Crystal & Case & Theory & Remark & Result \\
\hline
wurtzite Al0.83Sc0.17N with Ga on 8.33% of the cation sites & stress-free, one quasi-random Al36Sc8Ga4N48 cell, uniform polarization reversal through the layered hexagonal structure & r2SCAN+rVV10 & - & transition-state cell volume normalized per cation site 20.89 Å³; c/a at the transition state 1.287; calculated Eg (at the transition state) 2.65 eV \\
halite-type Ga0.75Sc0.25N with gadolinium replacing 16.7% of the host cations & stress-free, one quasi-random Ga28Sc12Gd8N48 cell & r2SCAN+rVV10 & - & unit-cell volume per cation site 22.72 Å³ \\
wurtzite-type Al0.67Sc0.33N with indium substituted on 12.5% of the cation sites & stress-free, one quasi-random Al26Sc16In6N48 cell, lowest unconstrained path found for polarization reversal in 48 formula units & r2SCAN+rVV10 & - & transition-state cell volume normalized per cation site 24.30 Å³; c/a at the transition state 1.490; calculated Eg (at the transition state) 2.92 eV \\
wurtzite-type AlN with chromium substituted on 25% of the cation sites & stress-free, one quasi-random Al36Cr12N48 cell, uniform polarization reversal through the layered hexagonal structure & r2SCAN+rVV10 & an electronic state is unsure & transition-state cell volume normalized per cation site 20.27 Å³; c/a at the transition state 1.315 \\
antipolar o-ZrO2 (Pbca) with 6.25% Gd cation substitution compensated by 1.56% vacancies on the O sublattice & clamped to the polar phase's (001) plane at -3% biaxial strain, in its own lowest orientation, one quasi-random Zr30Gd2O63 cell & r2SCAN+rVV10 & - & unit-cell volume per cation site 33.64 Å³; average biaxial film stress σf (compressive negative) -3.8 GPa \\
layered hexagonal (held flat) AlN with Zn on 4.17% of the cation sites and V on 2.08% of the cation sites & stress-free, one quasi-random Al45Zn2VN48 cell & r2SCAN+rVV10 & - & unit-cell volume per cation site 19.56 Å³; c/a ratio 1.265 \\
Sc-doped polar orthorhombic HfO2 (Pca2₁) with Sc on 6.25% of cation sites and charge-compensating vacancies on 1.56% of O sites & (001) film at -3% biaxial strain, one quasi-random Hf30Sc2O63 cell, uniform polarization reversal through the tetragonal structure & r2SCAN+rVV10 & - & transition-state cell volume normalized per cation site 31.71 Å³; calculated Eg (at the transition state) 4.52 eV \\
Pb-doped polar orthorhombic HfO2 (Pca2₁) with Pb on 9.38% of cation sites and charge-compensating vacancies on 4.69% of O sites & stress-free, one quasi-random Hf29Pb3O61 cell, lowest unconstrained path found for polarization reversal in 32 formula units & r2SCAN+rVV10 & - & transition-state cell volume normalized per cation site 33.46 Å³; calculated Eg (at the transition state) 3.17 eV \\
wurtzite GaN with Sr on 4.17% of the cation sites and Si on 4.17% of the cation sites & stress-free, one quasi-random Ga44Sr2Si2N48 cell & r2SCAN+rVV10 & - & unit-cell volume per cation site 23.03 Å³; c/a ratio 1.628; average internal structural parameter u 0.3768 \\
wurtzite-type AlN with scandium substituted on 50% of the cation sites & stress-free, one quasi-random Al24Sc24N48 cell, uniform polarization reversal through the layered hexagonal structure & r2SCAN+rVV10 & - & transition-state cell volume normalized per cation site 23.19 Å³; c/a at the transition state 1.281; calculated Eg (at the transition state) 1.63 eV \\
wurtzite Al0.67Sc0.33N with substitutional Zn on 12.5% of cations, charge-compensated by N vacancies on 4.17% of the N sublattice & stress-free, one quasi-random Al26Sc16Zn6N46 cell, uniform polarization reversal through the layered hexagonal structure & r2SCAN+rVV10 & - & transition-state cell volume normalized per cation site 22.56 Å³; c/a at the transition state 1.301; calculated Eg (at the transition state) 0.87 eV \\
(Al, Ta) co-doped monoclinic HfO2 (P21/c) with 6.25% Al and 6.25% Ta on the cation sites & clamped to the polar phase's (001) plane at -2% biaxial strain, in its own lowest orientation, one quasi-random Hf28Al2Ta2O64 cell & r2SCAN+rVV10 & - & unit-cell volume per cation site 32.91 Å³; average biaxial film stress σf (compressive negative) -7.9 GPa \\